Simulation summary

Compound  Symmetry  Theory  Result
herderite (CaBe(PO$_4$)F)  -  r2SCAN meta-GGA  rms displacement at 298 K (F, a) 0.079 Å; rms displacement at 298 K (F, b) 0.109 Å; rms displacement at 298 K (F, c) 0.095 Å
cesium hexafluorotitanate (Cs$_2$TiF$_6$)  P$\bar{3}$m1, no. 164  r2SCAN meta-GGA  rms displacement at 298 K (Cs, c) 0.156 Å; rms displacement at 298 K (Cs, perpendicular to c) 0.135 Å; rms displacement at 298 K (Ti, c) 0.132 Å; rms displacement at 298 K (Ti, perpendicular to c) 0.113 Å; rms displacement at 298 K (F, c) 0.170 Å; rms displacement at 298 K (F, perpendicular to c) 0.154 Å
copper iron selenide (CuFeSe$_2$)  P$\bar{4}$2m, no. 111  r2SCAN meta-GGA  rms displacement at 298 K (Cu, c) 0.126 Å; rms displacement at 298 K (Cu, perpendicular to c) 0.125 Å; rms displacement at 298 K (Fe, c) 0.116 Å; rms displacement at 298 K (Fe, perpendicular to c) 0.101 Å; rms displacement at 298 K (Se, c) 0.109 Å; rms displacement at 298 K (Se, perpendicular to c) 0.106 Å
gallium oxychloride (GaOCl)  Pmmn, no. 59  r2SCAN+rVV10  rms displacement at 298 K (Cl, a) 0.086 Å; rms displacement at 298 K (Cl, b) 0.138 Å; rms displacement at 298 K (Cl, c) 0.102 Å
La$_6$MgGe$_2$S$_{14}$  P3, no. 143  r2SCAN meta-GGA  rms displacement at 298 K (La, c) 0.091 Å; rms displacement at 298 K (La, perpendicular to c) 0.086 Å; rms displacement at 298 K (Mg, c) 0.116 Å; rms displacement at 298 K (Mg, perpendicular to c) 0.092 Å; rms displacement at 298 K (Ge, c) 0.076 Å; rms displacement at 298 K (Ge, perpendicular to c) 0.090 Å
calcite-type cobalt carbonate  -  r2SCAN+U  rms displacement at 298 K (Co, c) 0.080 Å; rms displacement at 298 K (Co, perpendicular to c) 0.067 Å; rms displacement at 298 K (C, c) 0.074 Å; rms displacement at 298 K (C, perpendicular to c) 0.066 Å; rms displacement at 298 K (O, c) 0.094 Å; rms displacement at 298 K (O, perpendicular to c) 0.073 Å
rhombohedral dysprosium oxyfluoride  -  r2SCAN meta-GGA  rms displacement at 298 K (Dy, c) 0.062 Å; rms displacement at 298 K (Dy, perpendicular to c) 0.061 Å; rms displacement at 298 K (O, c) 0.074 Å; rms displacement at 298 K (O, perpendicular to c) 0.071 Å; rms displacement at 298 K (F, c) 0.083 Å; rms displacement at 298 K (F, perpendicular to c) 0.088 Å
BaZnPF  P4/nmm, no. 129  r2SCAN meta-GGA  rms displacement at 298 K (F, c) 0.112 Å; rms displacement at 298 K (F, perpendicular to c) 0.104 Å
Ba$_5$Bi$_2$O$_2$  P4/mmm, no. 123  r2SCAN+rVV10  rms displacement at 298 K (Ba, c) 0.133 Å; rms displacement at 298 K (Ba, perpendicular to c) 0.133 Å; rms displacement at 298 K (Bi, c) 0.115 Å; rms displacement at 298 K (Bi, perpendicular to c) 0.120 Å; rms displacement at 298 K (O, c) 0.105 Å; rms displacement at 298 K (O, perpendicular to c) 0.126 Å
BaSrVS$_4$  P2$_1$/m, no. 11  r2SCAN+rVV10  rms displacement at 298 K (Ba, a) 0.127 Å; rms displacement at 298 K (Ba, b) 0.123 Å; rms displacement at 298 K (Ba, c) 0.099 Å; rms displacement at 298 K (Sr, a) 0.115 Å; rms displacement at 298 K (Sr, b) 0.162 Å; rms displacement at 298 K (Sr, c) 0.103 Å
CaSn$_4$Te$_5$  Immm, no. 71  r2SCAN+rVV10  rms displacement at 298 K (Te, a) 0.101 Å; rms displacement at 298 K (Te, b) 0.109 Å; rms displacement at 298 K (Te, c) 0.103 Å
Rb$_2$Pd$_3$S$_4$  Fmmm, no. 69  r2SCAN meta-GGA  rms displacement at 298 K (S, a) 0.143 Å; rms displacement at 298 K (S, b) 0.128 Å; rms displacement at 298 K (S, c) 0.152 Å